Relaxed structures from a DFT study of As on C's site next to Be on C's site in C (Fd-3m)

They can include metastable forms and reference structures, such as a clean host or a free molecule. Learned potentials proposed many of the starting structures, and made any amorphous part.

A periodic cell (AsBeC254, charge -1), relaxed in HSE06:
256
Lattice="-7.0907 7.0907 7.0907 7.0907 -7.0907 7.0907 7.0907 7.0907 -7.0907" pbc="T T T"
C 7.078 5.323 -5.323
C 6.199 4.433 -4.433
C 4.43 6.204 -4.431
C 7.082 3.545 -3.545
C 5.315 5.318 -3.546
C 3.546 7.091 -3.545
C 2.66 2.659 -2.66
C 6.199 2.658 -2.657
C 4.429 4.427 -2.663
C 7.964 4.433 -2.657
C 2.66 6.202 -2.661
C 6.199 6.207 -2.66
C 4.431 7.977 -2.66
C 2.66 9.75 -2.66
C 9.622 2.551 -2.532
C 3.545 1.776 -1.776
C 7.078 1.768 -1.767
C 1.776 3.545 -1.771
C 5.315 3.544 -1.772
C 3.546 5.31 -1.781
C 7.085 5.319 -1.771
C 5.316 7.088 -1.775
C 3.545 8.863 -1.775
C 10.625 1.732 -1.733
C 8.821 3.533 -1.73
C 2.661 0.893 -0.892
C 6.198 0.886 -0.885
C 9.748 0.86 -0.859
C 0.9 2.657 -0.874
C 4.43 2.66 -0.886
C 7.947 2.658 -0.856
C 2.66 4.429 -0.888
C 6.199 4.43 -0.883
C 0.891 6.206 -0.885
C 4.428 6.189 -0.901
C 2.657 7.972 -0.895
C -0.001 0 0.002
C 3.544 0.015 -0.015
C 7.09 0.001 0.001
C 10.635 -0.015 0.015
C 1.779 1.776 0.004
C 5.315 1.774 0.002
C 8.857 1.768 0.013
C 0.015 3.546 0.015
C 3.546 3.545 0.001
C 7.075 3.543 0.016
C 1.774 5.314 0.001
C 5.316 5.315 -0.002
C -0.002 7.091 0.001
C 3.548 7.063 -0.027
C 1.754 8.866 -0.021
C 2.657 -0.86 0.861
C 6.207 -0.881 0.884
C 9.752 -0.892 0.894
C 13.289 -0.885 0.886
C 0.885 0.892 0.886
C 4.43 0.89 0.885
C 7.975 0.886 0.893
C 11.521 0.884 0.891
C -0.885 2.66 0.891
C 2.662 2.66 0.89
C 6.196 2.66 0.895
C 9.748 2.658 0.892
C 0.892 4.429 0.894
C 4.431 4.43 0.887
C 7.974 4.43 0.891
C -0.886 6.205 0.893
C 2.657 6.195 0.882
C 6.204 6.201 0.887
C 4.41 7.944 0.854
C 0.881 7.974 0.884
C 2.64 9.732 0.86
C 0.859 11.523 0.861
C 3.534 -1.733 1.733
C 3.466 8.766 1.676
C 1.733 10.646 1.733
C 7.112 -1.754 1.775
C 10.635 -1.777 1.777
C 1.767 0.012 1.768
C 5.32 0.005 1.771
C 8.87 0.004 1.777
C 12.405 0.001 1.775
C -0.002 1.775 1.775
C 3.546 1.775 1.774
C 7.089 1.774 1.776
C 10.637 1.773 1.776
C -1.774 3.544 1.776
C 1.776 3.545 1.777
C 5.314 3.545 1.776
C 8.863 3.544 1.776
C -0.004 5.311 1.777
C 3.545 5.315 1.772
C 7.093 5.315 1.774
C -1.775 7.092 1.776
C 1.754 7.069 1.775
C 5.319 7.083 1.772
C -0.006 8.861 1.771
C 6.231 -2.641 2.642
C 2.532 -2.532 2.551
C 2.64 7.95 2.642
C 9.751 -2.661 2.66
C 0.856 -0.857 2.659
C 4.431 -0.875 2.659
C 7.99 -0.875 2.658
C -0.895 0.894 2.66
C 2.657 0.891 2.658
C 6.206 0.89 2.66
C 9.753 0.889 2.66
C -2.66 2.659 2.661
C 0.886 2.66 2.66
C 4.431 2.66 2.66
C 7.977 2.66 2.661
C -0.89 4.428 2.66
C 2.66 4.43 2.66
C 6.204 4.43 2.66
C -2.66 6.204 2.661
C 0.874 6.19 2.658
C 4.432 6.201 2.658
C -0.891 7.975 2.66
C 0.875 9.749 2.659
C -2.661 9.75 2.66
C 8.867 -1.772 3.545
C 1.73 -1.731 3.533
C -0.016 0.015 3.544
C 3.545 0.008 3.546
C 7.105 0.015 3.546
C -1.776 1.776 3.545
C 1.772 1.775 3.545
C 5.317 1.775 3.545
C 8.867 1.776 3.546
C -3.544 3.544 3.546
C -0.001 3.544 3.546
C 3.546 3.545 3.544
C 7.09 3.545 3.545
C -1.777 5.314 3.546
C 1.771 5.314 3.545
C 5.318 5.315 3.546
C -3.546 7.091 3.545
C -0.016 7.075 3.546
C 3.546 7.086 3.545
C -1.776 8.864 3.545
C 5.358 -1.733 3.556
C 1.733 8.823 3.556
C 7.981 -2.66 4.432
C 2.657 -0.874 4.433
C 6.23 -0.86 4.433
C 0.883 0.891 4.431
C 4.432 0.891 4.433
C 7.982 0.893 4.429
C -0.887 2.659 4.431
C 2.663 2.66 4.428
C 6.201 2.66 4.428
C -2.66 4.43 4.431
C 0.888 4.43 4.429
C 4.431 4.43 4.43
C 7.978 4.429 4.43
C -4.43 6.202 4.43
C -0.894 6.198 4.429
C 2.659 6.2 4.432
C 6.209 6.195 4.434
C -2.66 7.98 4.428
C 0.859 7.951 4.433
C 6.231 -4.449 4.45
C 4.449 7.95 4.45
C 4.539 -2.532 4.559
C 7.112 -5.316 5.337
C 7.102 -1.769 5.323
C 1.771 0.005 5.32
C 5.322 0.012 5.324
C 8.865 0 5.314
C 0.002 1.774 5.315
C 3.546 1.775 5.318
C 7.086 1.776 5.312
C -1.773 3.545 5.316
C 1.78 3.544 5.31
C 5.314 3.545 5.314
C 8.862 3.545 5.314
C -3.545 5.319 5.314
C -0.001 5.316 5.314
C 3.545 5.314 5.32
C 7.09 5.314 5.316
C -5.314 7.091 5.316
C -1.777 7.094 5.312
C 1.768 7.079 5.323
C 5.315 7.069 5.337
C 5.358 -3.535 5.358
C 3.557 -1.731 5.361
C 6.207 -6.207 6.21
C 4.431 -4.432 6.216
C 2.657 -2.658 6.217
C 6.23 -2.658 6.232
C 0.885 -0.886 6.206
C 4.432 -0.857 6.234
C -0.887 0.886 6.202
C 2.66 0.891 6.207
C 6.204 0.892 6.206
C -2.658 2.658 6.202
C 0.901 2.662 6.189
C 4.43 2.66 6.204
C 7.965 2.657 6.191
C -4.432 4.431 6.2
C -0.882 4.433 6.196
C 2.661 4.43 6.203
C 6.197 4.429 6.199
C -2.658 6.216 6.191
C 0.884 6.199 6.206
C 4.433 6.19 6.216
C 5.32 -5.32 7.096
C 3.545 -3.546 7.099
C 1.771 -1.771 7.096
C 5.322 -1.767 7.104
C -0.001 0 7.092
C 3.547 0.015 7.106
C -1.772 1.771 7.083
C 1.775 1.774 7.089
C 5.316 1.775 7.093
C -3.545 3.544 7.087
C 0.027 3.542 7.063
C 3.545 3.544 7.091
C 7.075 3.546 7.076
C -5.323 5.322 7.08
C -1.776 5.336 7.07
C 1.776 5.316 7.092
C 5.314 5.311 7.095
C -0.854 2.68 7.944
C 4.432 -2.658 7.983
C 2.66 -0.884 7.982
C 0.889 0.886 7.978
C 4.43 0.894 7.986
C 2.66 2.659 7.978
C 6.2 2.66 7.976
C -2.642 4.45 7.95
C 0.895 4.433 7.973
C 4.43 4.428 7.98
C -1.676 3.624 8.767
C 3.546 -1.773 8.866
C 1.775 -0.003 8.865
C 0.007 1.771 8.862
C 3.545 1.776 8.867
C 1.775 3.545 8.863
C 5.315 3.544 8.864
Be -2.45 2.449 9.54
C 0.889 2.658 9.749
C 2.663 -2.663 9.752
C 0.901 -0.902 9.753
C -0.854 0.853 9.771
C 2.66 0.886 9.751
C 1.78 -1.781 10.635
C 0.027 -0.028 10.633
C 1.775 1.772 10.636
As -3.49 3.489 10.58
C 0.004 3.544 10.635
C 3.545 3.544 10.635
C -1.676 1.675 10.715
C 0.895 0.881 11.525
C 0.884 -0.885 13.291

A periodic cell (AsBeC254, charge +1), relaxed in DD-r2SCAN (17.3% exact exchange):
256
Lattice="-7.0916 7.0916 7.0916 7.0916 -7.0916 7.0916 7.0916 7.0916 -7.0916" pbc="T T T"
C 5.317 7.091 -5.314
C 4.432 6.204 -4.429
C 3.546 3.546 -3.545
C 5.318 5.318 -3.545
C 3.547 7.092 -3.544
C 2.662 2.662 -2.659
C 4.432 4.432 -2.659
C 7.987 4.42 -2.671
C 2.662 6.206 -2.659
C 6.208 6.202 -2.66
C 4.433 7.978 -2.659
C 3.546 1.778 -1.776
C 1.778 3.547 -1.768
C 5.318 3.546 -1.773
C 8.865 3.528 -1.774
C 3.546 5.317 -1.773
C 7.097 5.314 -1.777
C 5.318 7.09 -1.773
C 3.543 8.865 -1.776
C 2.661 0.896 -0.892
C 6.2 0.888 -0.886
C 9.745 0.856 -0.853
C 0.902 2.66 -0.869
C 4.432 2.662 -0.887
C 7.973 2.651 -0.881
C 2.662 4.432 -0.885
C 6.208 4.43 -0.889
C 0.891 6.208 -0.883
C 4.432 6.201 -0.889
C 2.651 7.978 -0.895
C 0 -0.002 0.006
C 3.544 0.019 -0.016
C 7.092 0.005 -0.001
C 10.636 -0.017 0.02
C 1.781 1.776 0.007
C 5.317 1.777 0
C 8.862 1.767 0.011
C 0.016 3.546 0.02
C 3.547 3.547 0.001
C 7.09 3.544 0.001
C 1.773 5.315 0.002
C 5.318 5.318 -0.001
C 3.531 7.081 -0.01
C 1.743 8.863 -0.026
C 2.608 9.747 0.848
C 2.654 -0.854 0.857
C 6.21 -0.873 0.882
C 9.753 -0.893 0.897
C 13.291 -0.887 0.889
C 0.886 0.891 0.889
C 4.432 0.894 0.883
C 7.977 0.888 0.892
C 11.523 0.882 0.895
C -0.884 2.659 0.895
C 2.663 2.661 0.891
C 6.205 2.661 0.887
C 9.751 2.658 0.891
C 0.892 4.429 0.897
C 4.433 4.432 0.887
C 7.98 4.43 0.884
C -0.889 6.205 0.892
C 2.651 6.196 0.888
C 6.206 6.204 0.886
C 0.872 7.972 0.882
C 4.411 7.964 0.873
C 0.853 11.529 0.857
C 3.394 8.828 1.737
C 1.721 10.648 1.719
C 10.637 -1.777 1.779
C 7.118 -1.745 1.772
C 1.77 0.01 1.768
C 5.322 0.011 1.769
C 8.872 0.006 1.777
C 0 1.773 1.778
C 3.547 1.776 1.774
C 7.092 1.777 1.774
C 10.639 1.773 1.777
C -1.774 3.543 1.777
C 1.776 3.545 1.779
C 5.318 3.546 1.773
C 8.864 3.546 1.773
C -0.007 5.31 1.777
C 3.543 5.315 1.774
C 7.092 5.318 1.773
C 1.743 7.064 1.772
C 5.311 7.082 1.781
C -0.012 8.86 1.769
C -0.011 12.412 1.768
C 9.753 -2.66 2.663
C 6.243 -2.609 2.656
C 0.881 -0.882 2.652
C 4.435 -0.87 2.656
C 7.994 -0.87 2.661
C -0.887 0.886 2.662
C 2.659 0.89 2.659
C 6.208 0.894 2.66
C 9.755 0.89 2.662
C -2.66 2.659 2.661
C 0.887 2.658 2.663
C 4.432 2.661 2.66
C 7.978 2.662 2.659
C -0.892 4.427 2.662
C 2.659 4.429 2.663
C 6.204 4.432 2.659
C 0.869 6.188 2.661
C 4.426 6.199 2.666
C 2.608 7.939 2.656
C -0.896 7.974 2.66
C 0.869 9.747 2.656
C -0.891 11.523 2.659
C 1.774 -1.775 3.529
C 8.87 -1.769 3.547
C -0.001 0 3.545
C 3.549 0.005 3.543
C 7.108 0.019 3.547
C -1.773 1.772 3.547
C 1.773 1.772 3.547
C 5.317 1.776 3.544
C 8.868 1.778 3.546
C -3.547 3.546 3.546
C -0.002 3.543 3.547
C 3.545 3.545 3.547
C 7.09 3.547 3.544
C -1.779 5.314 3.546
C 1.768 5.312 3.547
C 5.317 5.315 3.548
C -0.02 7.074 3.547
C -1.777 8.865 3.544
C -0.006 10.633 3.543
C 7.101 -3.542 3.551
C 5.373 -1.722 3.557
C 3.54 7.081 3.551
C 1.721 8.809 3.557
C 7.986 -2.655 4.438
C 2.671 -0.896 4.421
C 6.234 -0.854 4.438
C 0.888 0.883 4.431
C 4.433 0.89 4.432
C 7.983 0.896 4.43
C -0.887 2.658 4.433
C 2.659 2.658 4.433
C 6.2 2.661 4.428
C 9.75 2.662 4.43
C -2.663 4.432 4.43
C 0.884 4.429 4.433
C 4.428 4.429 4.433
C 7.976 4.432 4.43
C -0.898 6.199 4.43
C 2.654 6.196 4.438
C 6.204 6.196 4.44
C 0.853 7.948 4.438
C -2.662 7.982 4.428
C -0.891 9.749 4.432
C 6.243 -4.437 4.483
C 4.571 -2.597 4.496
C 4.435 7.939 4.483
C 2.596 9.611 4.496
C 7.118 -5.32 5.348
C 3.562 -1.775 5.318
C 7.105 -1.766 5.327
C 1.777 -0.007 5.315
C 5.324 0.01 5.321
C 8.865 0.001 5.316
C 0 1.772 5.319
C 3.544 1.772 5.319
C 7.085 1.776 5.311
C -1.774 3.547 5.316
C 1.773 3.545 5.318
C 5.312 3.545 5.315
C 8.86 3.547 5.313
C -3.548 5.322 5.313
C -0.002 5.317 5.316
C 3.544 5.312 5.323
C 7.089 5.315 5.318
C -5.316 7.093 5.318
C -1.778 7.098 5.311
C 1.764 7.077 5.327
C 5.319 7.064 5.348
C -0.011 8.858 5.321
C 5.373 -3.535 5.371
C 3.534 8.809 5.371
C 6.21 -6.211 6.219
C 4.435 -4.436 6.223
C 2.671 -2.672 6.197
C 6.234 -2.655 6.239
C 0.89 -0.891 6.201
C 4.439 -0.882 6.21
C -0.886 0.885 6.205
C 2.66 0.883 6.203
C 6.202 0.891 6.206
C -2.666 2.665 6.2
C 0.889 2.659 6.202
C 4.429 2.658 6.205
C 7.961 2.66 6.189
C -4.438 4.437 6.197
C -0.888 4.44 6.197
C 2.658 4.429 6.207
C 6.194 4.429 6.2
C -2.661 6.221 6.189
C 0.883 6.199 6.209
C 4.431 6.188 6.222
C 5.322 -5.323 7.103
C 3.549 -3.55 7.097
C 1.777 -1.778 7.086
C 5.324 -1.771 7.102
C -0.001 -0.001 7.092
C 3.546 0 7.093
C 7.085 -0.002 7.091
C -1.781 1.78 7.082
C 1.772 1.772 7.091
C 5.314 1.773 7.091
C 3.544 3.543 7.093
C 7.072 3.546 7.075
C -3.551 3.55 7.082
C 0.009 3.56 7.082
C -5.327 5.326 7.078
C -1.772 5.347 7.065
C 1.776 5.317 7.094
C 5.314 5.31 7.098
C -2.656 4.482 7.94
C 4.433 -2.66 7.982
C 2.66 -0.889 7.975
C 0.887 0.885 7.977
C 4.43 0.886 7.978
C -0.873 2.679 7.964
C 2.659 2.658 7.979
C 6.196 2.659 7.975
C 0.894 4.44 7.979
C 4.43 4.427 7.983
C -1.737 3.697 8.829
C -3.558 5.37 8.81
C 3.544 -1.774 8.865
C 1.772 -0.001 8.865
C 5.314 -0.001 8.866
C 0.009 1.78 8.872
C 3.544 1.772 8.865
C 1.776 3.547 8.866
C 5.314 3.543 8.866
Be -2.204 2.203 9.296
C -4.496 4.495 9.612
C 2.659 -2.66 9.751
C 0.889 -0.89 9.751
C 4.429 -0.888 9.751
C -0.873 0.872 9.772
C 2.659 0.886 9.75
C 0.892 2.665 9.757
C 4.43 2.659 9.751
As -3.337 3.336 10.428
C 1.773 -1.774 10.637
C 3.544 0.001 10.636
C 1.776 1.773 10.64
C 0.009 -0.01 10.652
C -1.737 1.736 10.789
C 2.658 -0.886 11.521
C 0.894 0.887 11.532
C 0.883 -0.884 13.292

A periodic cell (AsBeC254, net moment 1 μB), relaxed in DD-r2SCAN (17.3% exact exchange):
256
Lattice="-7.0916 7.0916 7.0916 7.0916 -7.0916 7.0916 7.0916 7.0916 -7.0916" pbc="T T T"
C 6.202 6.205 -6.204
C 7.089 5.321 -5.318
C 5.317 7.092 -5.317
C 6.203 4.432 -4.432
C 4.433 6.206 -4.432
C 7.087 3.546 -3.545
C 5.318 5.318 -3.547
C 3.549 7.096 -3.546
C 2.663 2.661 -2.659
C 4.432 4.429 -2.664
C 7.967 4.435 -2.655
C 2.667 6.211 -2.662
C 6.202 6.206 -2.662
C 4.433 7.979 -2.661
C 9.715 2.672 -2.625
C 3.546 1.773 -1.773
C 7.085 1.773 -1.77
C 5.317 3.541 -1.777
C 1.783 3.551 -1.769
C 3.548 5.314 -1.781
C 7.086 5.318 -1.774
C 5.318 7.089 -1.778
C 3.544 8.864 -1.776
C 10.588 1.764 -1.727
C 8.838 3.545 -1.748
C 2.659 0.888 -0.886
C 6.201 0.888 -0.887
C 9.721 0.884 -0.856
C 0.904 2.663 -0.868
C 4.431 2.658 -0.887
C 7.961 2.66 -0.872
C 2.663 4.432 -0.886
C 6.201 4.424 -0.892
C 0.887 6.211 -0.884
C 4.43 6.191 -0.902
C 2.655 7.974 -0.896
C 3.545 0.002 -0.001
C 7.089 0.004 0.001
C 10.631 -0.003 0.012
C 1.78 1.775 0.009
C 5.316 1.773 0.001
C 8.847 1.773 0.017
C 3.546 3.543 0.001
C 7.082 3.542 0.005
C 0.002 3.551 0.012
C 1.771 5.315 0
C 5.318 5.302 -0.016
C 3.545 7.067 -0.025
C 1.752 8.86 -0.019
C 2.658 -0.885 0.887
C 6.208 -0.877 0.884
C 9.75 -0.887 0.892
C 0.886 0.888 0.888
C 4.431 0.887 0.887
C 7.971 0.89 0.895
C 11.521 0.886 0.892
C -0.887 2.661 0.892
C 2.662 2.658 0.891
C 6.199 2.658 0.89
C 9.747 2.659 0.893
C 0.885 4.432 0.892
C 4.431 4.426 0.884
C 7.977 4.427 0.888
C -0.891 6.211 0.895
C 2.654 6.196 0.882
C 6.206 6.175 0.859
C 4.419 7.944 0.852
C 0.876 7.974 0.884
C 2.635 9.731 0.863
C 0.884 11.524 0.887
C 5.327 7.046 1.725
C 3.467 8.747 1.696
C 3.547 -1.765 1.776
C 10.639 -1.773 1.775
C 7.115 -1.747 1.774
C 1.77 0.002 1.774
C 5.318 0.003 1.773
C 8.868 0.008 1.777
C -0.002 1.773 1.775
C 3.546 1.773 1.775
C 7.086 1.773 1.778
C 10.637 1.775 1.777
C -1.776 3.545 1.777
C 1.772 3.543 1.775
C 5.316 3.542 1.774
C 8.864 3.544 1.776
C -0.009 5.314 1.777
C 3.541 5.31 1.77
C 7.094 5.307 1.768
C -1.775 7.096 1.778
C 1.746 7.067 1.774
C -0.004 8.864 1.773
C -1.774 10.636 1.775
C 1.764 10.635 1.776
C 6.238 -2.625 2.647
C 2.624 7.944 2.647
C 9.756 -2.656 2.66
C 2.635 -2.636 2.68
C 0.875 -0.877 2.661
C 4.433 -0.882 2.661
C 7.991 -0.871 2.659
C -0.89 0.889 2.66
C 2.658 0.887 2.659
C 6.203 0.889 2.661
C 9.753 0.891 2.661
C -2.661 2.659 2.661
C 0.884 2.658 2.66
C 4.431 2.658 2.66
C 7.976 2.659 2.661
C -0.892 4.429 2.661
C 2.655 4.426 2.66
C 6.204 4.427 2.658
C -2.66 6.206 2.661
C 0.869 6.191 2.659
C 4.429 6.19 2.657
C -0.89 7.979 2.661
C 0.881 9.749 2.661
C -2.659 9.751 2.66
C 5.319 -1.765 3.548
C 8.88 -1.757 3.546
C -0.006 0.005 3.545
C 3.544 0.003 3.547
C 7.093 0.006 3.546
C -1.775 1.774 3.546
C 1.772 1.773 3.544
C 5.317 1.774 3.545
C 8.864 1.775 3.547
C -3.546 3.544 3.546
C -0.005 3.541 3.546
C 3.545 3.542 3.544
C 7.09 3.545 3.546
C -1.776 5.318 3.547
C 1.755 5.302 3.546
C 5.316 5.312 3.544
C -3.546 7.092 3.546
C -0.007 7.089 3.546
C -1.775 8.865 3.545
C 1.764 8.863 3.548
C -3.544 10.637 3.544
C 7.136 -3.497 3.556
C 1.752 -1.753 3.55
C 3.496 7.046 3.556
C 3.467 -3.469 3.664
C 8.007 -2.631 4.435
C 2.655 -0.877 4.437
C 6.206 -0.88 4.434
C 0.885 0.888 4.43
C 4.433 0.889 4.431
C 7.976 0.889 4.431
C -0.889 2.658 4.43
C 2.662 2.658 4.428
C 6.202 2.659 4.43
C 9.75 2.66 4.432
C -2.661 4.432 4.432
C 0.879 4.424 4.43
C 4.43 4.427 4.433
C 7.977 4.431 4.431
C -4.432 6.205 4.431
C -0.89 6.206 4.431
C 2.63 6.175 4.435
C 6.199 6.202 4.428
C -2.66 7.981 4.43
C 0.878 7.976 4.434
C -0.89 9.749 4.431
C 6.304 -4.308 4.532
C 4.419 -2.625 4.467
C 4.307 7.879 4.532
C 7.114 -5.304 5.343
C 7.096 -1.76 5.325
C 3.545 -1.747 5.343
C 1.773 0.004 5.317
C 5.318 0.006 5.321
C 8.864 0.002 5.315
C 0.001 1.773 5.314
C 3.549 1.773 5.315
C 7.085 1.774 5.314
C -1.773 3.546 5.316
C 1.777 3.542 5.311
C 5.317 3.545 5.319
C 8.861 3.545 5.317
C -3.547 5.321 5.317
C -0.003 5.318 5.315
C 3.539 5.307 5.323
C 7.089 5.319 5.318
C -1.776 7.097 5.314
C 1.759 7.086 5.325
C 5.303 7.068 5.343
C 5.327 -3.497 5.365
C 6.199 -6.2 6.209
C 4.429 -4.43 6.22
C 2.654 -2.655 6.215
C 6.206 -2.631 6.235
C 0.887 -0.888 6.2
C 4.43 -0.871 6.22
C -0.886 0.885 6.199
C 2.667 0.89 6.199
C 6.202 0.889 6.205
C -2.659 2.658 6.201
C 0.9 2.66 6.19
C 4.433 2.659 6.205
C 7.967 2.658 6.196
C -4.434 4.432 6.204
C -0.883 4.435 6.196
C 2.659 4.427 6.206
C 6.202 4.431 6.206
C -2.659 6.215 6.196
C 0.88 6.203 6.207
C 4.427 6.187 6.224
C 7.089 -7.09 7.092
C 5.316 -5.317 7.099
C 3.541 -3.542 7.1
C 1.771 -1.772 7.096
C 5.318 -1.757 7.109
C 0.004 -0.006 7.079
C 3.548 0.008 7.097
C 7.086 0.002 7.093
C -1.773 1.771 7.084
C 1.789 1.773 7.076
C 5.318 1.775 7.092
C -3.545 3.543 7.084
C 0.023 3.545 7.066
C 3.547 3.544 7.092
C 7.089 3.545 7.09
C -5.32 5.318 7.092
C -1.77 5.338 7.072
C 1.775 5.32 7.091
C 5.316 5.31 7.1
C -0.853 2.672 7.944
C 4.431 -2.656 7.985
C 2.663 -0.887 7.979
C 0.915 0.884 7.95
C 4.432 0.891 7.982
C 2.665 2.659 7.975
C 6.203 2.66 7.978
C 0.895 4.437 7.974
C 4.432 4.428 7.982
C -2.64 4.456 7.955
C 0.045 1.764 8.816
C -1.656 3.623 8.788
C 3.546 -1.773 8.868
C 1.783 -0.003 8.859
C 3.548 1.775 8.865
C 1.78 3.549 8.861
Be -2.966 2.965 9.446
C -0.788 0.787 9.627
C 0.904 -0.905 9.748
C 2.663 0.886 9.75
C 0.9 2.662 9.749
C 2.662 -2.663 9.753
As -1.881 1.88 10.531
C 1.78 -1.781 10.636
C 0.022 -0.023 10.623
C 1.779 1.775 10.636
C 0.889 0.892 11.519
C 1.772 0.001 12.41
C 0.884 -0.885 13.296
